Computed values

According to r²SCAN, the (101) surface plane of HfMnSi in Pnma, No. 62 (remark: on (101), with the saddle 0.32 eV below the gas) has a r²SCAN barrier height Eb for dissociative chemisorption of gaseous H2 of 0 eV.
At the r2SCAN+rVV10 level, witherite (barium carbonate) shows a net spin moment of 0.00 Bohr magnetons per atom.
At the r²SCAN level, Ca3In2O6 in Pbam, No. 55 shows a ΔEf of -2.56 eV per atom.
According to r2SCAN+rVV10, Bi2TeO6 in Cmce, No. 64 has an atomic volume of 13.2 Å³/atom.
According to RPA, on RPBE's structures, the (010) surface plane of CuGeSiP3 in Cm, No. 8 (sites: 1) has a CO adsorption energy (RPA) of -0.36 eV.
At the r2SCANh level, Mg18Hg17ZnS36 in C2 shows an atomic volume of 23.9 Å³/atom.
According to GGA-PBEsol, V3CAs in Cmcm, No. 63 has a bulk modulus B0 of 209 GPa.
At the HSE06, as a correction to r2SCAN+rVV10 level, the (112) surface plane of Ir4Ge5 in P-4c2, No. 116 shows a HSE06 E_vac − E_VBM at the most stable surface of 4.45 eV and a HSE06 electron affinity of 4.01 eV.
According to r²SCAN, Er3AlN in Pm-3m, No. 221 has a formation energy of the most stable exchange antisite pair of 5.28 eV.
Measurements on GaP (F-43m) find a band gap of 2.26 eV (approximate). According to r²SCAN, cubic gallium monophosphide has a computed E_gap of 1.84 eV.
According to r2SCAN+rVV10, the (332) surface plane of Sc4C3 in I-43d, No. 220 (remark: may be polar) has a surface energy σ of 2.31 J m⁻².
According to r²SCAN, the (011) surface plane of TiTaN3 in P21/c, No. 14 has a surface energy σ of 1.28 J m⁻².
At the r²SCAN level, CaBe2Ge2-type LaNi2As2 shows a net spin moment of 0.00 Bohr magnetons per atom.
According to r²SCAN, AlSiPo in R-3m, No. 166 has a bulk modulus B0 of 24 GPa.
According to r2SCAN+rVV10, Lu3Pd4Si4 in Immm (no spin) has a ΔEf of -0.97 eV per atom.
At the r²SCAN level, Ba18Sr35CaO54 in P1, No. 1 shows a D_calc of 5.38 g/cm3, a signed distance to the hull of all other phases (positive above) of 23 meV/atom and a cohesive energy of 5.25 eV per atom.
According to r²SCAN, the (10-10) surface plane of Ce2Ru3Ir3B4 in P6/mmm, No. 191 has a surface energy σ of 2.32 J m⁻².
At the r²SCAN level, the (001) surface plane of KMgBi in P4/nmm, No. 129 shows a surface energy σ of 0.14 J m⁻².
According to BEEF-vdW, on RPBE's structures, the (110) surface plane of GdNi2Sn in Fm-3m, No. 225 (slab: large) has an E_ads(H) from BEEF-vdW of -0.55 eV.
According to r²SCAN, monoclinic Dy2O3 in C2/m (remark: 4f moments left out) has a net spin moment of 0.00 Bohr magnetons per atom.
According to r²SCAN, Hf3Al in Cmcm, No. 63 has a D_calc of 11.22 g/cm3, a signed distance to the hull of all other phases (positive above) of 39 meV/atom, a cohesive energy of 5.89 eV per atom and an electronic DOS g(EF) of 0.99 per eV per atom.
At the r²SCAN level, La4Ni3Au in Pmm2 shows a bulk modulus B0 of 62 GPa.
At the r²SCAN level, Hf7Pd16PtSn8 in Fm-3m, No. 225 shows a computed E_gap of 0.00 eV.
According to the study of doping limits (r2SCAN, against HSE06's band edges), anhydrous sodium alum in C2/m, No. 12 has a VBM-referenced Fermi energy at the hole-doping limit of 1.37 eV.